Computed values

(111)-oriented AuCu3-type LaTl3 surface, slab thickness = 8.3 Å; PW91; work function 3.51 eV
NiFe (R-3m), neutral Fe-on-Ni antisite, periodic cell with 32 atoms; GGA-PBE; density of states within about 0.4 eV of the Fermi level 1.021 states/eV per atom; spin polarisation near the Fermi level -55.51 %; net spin moment of the cell 54.13 μB; largest spin moment on one atom 2.672 μB
(100)-oriented CoNiAl2 surface (P21), slab thickness = 13.7 Å; r²SCAN; mean distance to the nearest neighbour 2.372 Å; distance between the film's outermost nuclei 12.12 Å; shortest distance between two atoms 2.326 Å
SnSi3C2Ge2 (Pm); GGA-PBE; lattice constant a 6.233 Å; lattice constant b 3.511 Å; lattice constant c 12.47 Å; density 4.602 g/cm³; mean distance to the nearest neighbour 2.084 Å; β of the conventional cell 100.2 °
Au2InGa2 (P63/mmc), neutral In vacancy, periodic cell with 30 atoms; AM05; density of states within about 0.4 eV of the Fermi level 0.363 states/eV per atom
(11-20)-oriented RhCo surface (P-6m2), slab thickness = 7.9 Å; GGA-PBEsol; spin polarisation near the Fermi level -31.23 %; largest spin moment on one atom 2.113 μB
Mo3WS12 (P4); TPSS (remark: doubtful: it includes the strain energy of another functional's geometry); energy of formation -0.27 eV/atom
ScInNb2S4Se4 (Cm); PBE+D3(BJ); density of states within about 0.4 eV of the Fermi level 0.255 states/eV per atom; energy of mixing from InNbS2Se2 and ScNbS2Se2 in the Pm structure 7.457 meV/atom
ordered Si0.5Ge2.5N4 (Cc), neutral N vacancy (site 5 of 8), 28-atom cell, chemical potentials of the pure elements; GGA-PBEsol; defect formation energy 3.48 eV
hexagonal WO3 (P6/mmm); GGA-PBEsol; elastic constant C44 60.48 GPa
(11-20)-oriented In4GaAs2Sb3 surface (R3m), slab thickness = 4.5 Å; PET-OMat-S (machine-learned potential); surface energy 0.28 J/m2
ordered Zr0.5Ti0.5O2 (C2/m); MACE-MPA-0+D3(BJ) (machine-learned potential); volume 13.6 Å³/atom